An O atom (bonded to 1 In, 1 Ga and 2 Zn; 2.53 Å from the defect) at an O vacancy with one H 2.4 Å away (charge -1; as H on metal; the missing O was bonded to 2 In, 1 Ga and 1 Zn; the metals nearest to the vacant site are In at 1.5 Å, In at 1.8 Å, Zn at 2.6 Å, Ga at 2.9 Å and Zn at 3.7 Å) in amorphous 5:1:3 indium-gallium-zinc oxide was studied in LAK on r2SCAN geometries (remark: such values missed their lab check; a learned potential made the glass; it may ionize in a larger cell; metals trap two of the electrons, and in HSE06 such forms are almost never as stable as charge +1), where its quadrupole coupling C_Q of ¹⁷O equals 3.60 MHz. Within rev-vdW-DF2//r2SCAN+rVV10, the reaction O-H* + GaCl3 → O-GaCl2* + HCl (first ligand exchange) on amorphous InGaZnO4 with 6.9 OH per nm² (1.16 nm² cell) (remark: r2SCAN+rVV10 missed its lab check on barriers; one patch of a glass that a learned potential made) is found to have an activation barrier (from the adsorbed state) of 1.15 eV, a transition-state energy (relative to the separated reactants) of -0.86 eV, a reverse barrier (from an intermediate) of 0.28 eV and an overall barrier (largest rise from any state to a later one, desorption included) of 1.30 eV. Within DD-r2SCAN, Mg(Si)–C(i) in 4H-SiC (on the quasi-cubic site of Si, net spin 1 μB at charge +1 and 0 μB at charge 0, in a metastable form at charge 0) (remark: it has rearranged away from the named sites; such values missed their lab check) is found to have a relaxation energy (charge +1, from the geometry of charge 0) of 0.82 eV, a Huang Rhys factor (charge +1, from the geometry of charge 0) of 15, an effective phonon energy (charge +1, along the +1/0 configuration coordinate) of 50 meV, a relaxation energy (charge 0, from the geometry of charge +1) of 0.70 eV, a Huang Rhys factor (charge 0, from the geometry of charge +1) of 13 and an effective phonon energy (charge 0, along the +1/0 configuration coordinate) of 51 meV. The reaction GaCl3(g) → GaCl2* + Cl* (dissociative adsorption; GaCl2 goes to the As atom and Cl to the Ga atom) at two bonded surface atoms (bare Ga and bare As) on clean GaAs(111)A-2×2 (1.66 nm² cell) was studied in ωB97M-V//r2SCAN+rVV10 (remark: not checked against measurements; other bonds change too), where its reaction energy (from the separated reactants to the product) equals -2.40 eV. The etch step (*O)3SiF + HF(g) + H2O(g) → (*O)2SiF2 + *OH + H2O(g) (HF breaking the Si-O back bond, with H2O as the proton's relay; once the site has reacted with 1 HF) on dehydroxylated α-quartz SiO2(0001) with siloxane bridges (1.44 nm² cell) was studied in rev-vdW-DF2//r2SCAN+rVV10 (remark: not checked against measurements; a better way to the gas may need less), where its desorption energy of the gaseous product equals 0.48 eV. Within r2SCAN+rVV10, the reaction Si-H + H2S → Si-SH + H2 of one molecule with one Si-H bond in hydrogenated amorphous silicon-carbon alloy (a-SiC:H) with 42 at.% H (model composition Si40C44H60) (at one 1.49 Å bond picked for a low product, with the attacked Si bonded to 1 H and 3 C, and the leaving H to 1 Si, at the transition state) (remark: the glass is a bond-switching model) is found to have an imaginary wavenumber with the rest of the glass held still of 646 cm-1, a distance from the attacked Si to the leaving H of 1.65 Å, a distance from the attacked Si to the molecule's S of 2.63 Å, a distance from the molecule's S to the transferred H of 1.47 Å and a distance from the leaving H to the transferred H of 1.18 Å. a near-interfacial Ti_i defect in the SiO2-on-Si(001) structure (model #2) (1.0 Å into the Si from interface 1, bonded to 3 O + 1 Si at charge +2, bonded to 3 O + 1 Si at charge -1) was studied in HSE (remark: one site in one model), where its net spin moment (charge state +1) equals 1 μB, its length of the Ti atom's shortest bond, to O (charge state +1) equals 1.747 Å, its intrinsic atomic orbital (IAO) charge of the Ti atom (charge state +1) equals 1.23 e and its largest Hirshfeld spin of one atom, on Ti (charge state +1) equals 0.95 μB. Within HSE, B on Ga's site next to Mn on Ga's site in wurtzite GaN [P63mc] (charge +2, spin 1, about Cs symmetry, nucleus: Mn with 4 N at 1.69 to 1.85 Å, part of the defect and with the most spin) is found to have a net spin on the atom (in its Voronoi cell) of 2.167 electrons, a net s spin on the atom (in its PAW sphere) of 0.015 electrons, a net p spin on the atom (in its PAW sphere) of -0.001 electrons and a net d spin on the atom (in its PAW sphere) of 2.123 electrons. A Ga atom (bonded to 4 O; 2.47 Å from the defect) at an O vacancy (charge +2; the missing O was bonded to 3 In and 1 Ga; nearest metals In at 2.4 Å, Ga at 2.5 Å, In at 2.5 Å, In at 2.6 Å and Ga at 3.3 Å) in amorphous indium gallium oxide with an atomic In:Ga ratio of 2:1 was studied in HSE06 on r2SCAN geometries (remark: such values missed their lab check; a learned potential made the glass; includes a lasting rearrangement of the glass; the sign means little, as η is near 1), where its quadrupole coupling C_Q of ⁷¹Ga equals 15.3 MHz. Within r²SCAN, an O atom (bonded to 2 In and 1 Zn; 2.78 Å from the defect) at an O vacancy (charge 0; the missing O was bonded to 2 In and 1 Zn; nearest metals Zn at 1.6 Å, In at 1.7 Å, In at 1.8 Å, In at 3.3 Å and Zn at 3.6 Å) in amorphous indium zinc oxide with an atomic In:Zn ratio of 1:2 (remark: such values missed their lab check; a learned potential made the glass) is found to have a quadrupole coupling C_Q of ¹⁷O of 5.57 MHz and a field-gradient asymmetry η of 0.67. C(O)–Ga(Al) in α-Al2O3 [R-3c] (charge 0, spin 1, about C1 symmetry, nucleus: O with 4 Al at 1.86 to 1.99 Å, 2.73 Å from the atom with the most spin, mean of 2 alike) was studied in r2SCAN on HSE06 geometries (remark: in a test radical the isotropic part was over 25% off the all-electron value), where its isotropic ¹⁷O hyperfine coupling a equals -13.1 MHz and its axial ¹⁷O hyperfine coupling b (A∥ = a + 2b) equals -3.60 MHz. Within HSE06 on r2SCAN geometries, an O atom (bonded to 1 In, 1 Ga and 1 Zn; 2.75 Å from the defect) at an O vacancy (charge +2; the missing O was bonded to 1 Ga and 3 Zn; nearest metals Zn at 2.2 Å, Zn at 2.3 Å, Zn at 2.3 Å, Ga at 2.7 Å and Zn at 3.2 Å) in amorphous 1:1:2 indium-gallium-zinc oxide (remark: such values missed their lab check; a learned potential made the glass) is found to have a quadrupole coupling C_Q of ¹⁷O of 3.41 MHz. a free-standing (110) slab of monoclinic (P21/c) Hf0.5Zr0.5O2 with 8 cation layers (Hf and Zr in alternate planes, with 1 × (O replaced by 2 Cl) on each face per 38 Å² cell) was studied in r2SCAN+rVV10 (remark: not checked against measurements), where its effective coordination number in cation layer 7 (counted from the face with the higher vacuum level) equals 6.7 and its effective coordination number in cation layer 8 (counted from the face with the higher vacuum level) equals 5.8. An O atom (bonded to 1 In and 2 Ga; 2.94 Å from the defect) at an O vacancy holding one H (charge -1; as H on metal; the missing O was bonded to 1 In and 2 Ga; nearest metals Ga at 1.6 Å, In at 1.7 Å, Ga at 2.2 Å, Ga at 3.3 Å and In at 3.4 Å) in amorphous indium gallium oxide with an atomic In:Ga ratio of 1:5 was studied in r²SCAN (remark: such values missed their lab check; a learned potential made the glass; metals trap two of the electrons, and in HSE06 such forms are almost never as stable as charge +1; includes a lasting rearrangement of the glass), where its quadrupole coupling C_Q of ¹⁷O equals 4.69 MHz and its field-gradient asymmetry η equals 0.38. An O atom (of a hydroxyl; neighbours Ga at 1.89 Å (which has 4 O), Ga at 1.99 Å (5 O); H at 0.980 Å; 0.98 Å from the defect) at interstitial H (charge -1; as a hydroxyl; nearest metals Ga at 2.4 Å, Ga at 2.4 Å, In at 2.8 Å, Ga at 2.9 Å and Ga at 3.0 Å) in amorphous 1:2:1 indium-gallium-zinc oxide was studied in r²SCAN (remark: such values missed their lab check; a learned potential made the glass; it may ionize in a larger cell; metals trap two of the electrons, and in HSE06 such forms are almost never as stable as charge +1; includes a lasting rearrangement of the glass), where its quadrupole coupling C_Q of ¹⁷O equals 8.15 MHz and its field-gradient asymmetry η equals 0.40. Within HSE, Ca(Ga)–V(O) in monoclinic Ga2O3 (charge 0, spin 1/2, on the O site with 3 Ga at a mean 1.91 Å and the Ga site with 6 O at a mean 2.00 Å, about C1 symmetry, nucleus: O with 4 Ga at 1.86 to 2.07 Å, 1.86 Å from the atom with the most spin) (remark: this charge is never the stable one) is found to have an isotropic ¹⁷O hyperfine coupling a of -34.3 MHz, an axial ¹⁷O hyperfine coupling b (A∥ = a + 2b) of -7.22 MHz, a quadrupole coupling eQVzz/h of ¹⁷O of -2.45 MHz, a field-gradient asymmetry η of 0.12, a net spin on the atom (in its Voronoi cell) of 0.043 electrons and a net s spin on the atom (in its PAW sphere) of 0.004 electrons.